Simulation summary

compound  space group  theory  result
Cr2SnGeO8  No. 12  r²SCAN+U shifted to the HSE06 gap  n∞ 2.59; ion-clamped dielectric constant 6.69; index of refraction at 589 nm 2.80; optical anisotropy Δn in the long-wavelength limit 0.897; birefringence Δn at 589 nm 0.810; optical absorption edge at 1 μm⁻¹ (direct transitions only) 1.76 eV
TlAgUS3  No. 63  r²SCAN+rVV10  5f-projected electron count per U site in the occupied bands 2.9; normalized first moment of the occupied U 5f projected density of states about the VBM -0.99 eV; 3p-projected electron count per S site in the occupied bands 4.5; normalized first moment of the occupied S 3p projected density of states about the VBM -3.26 eV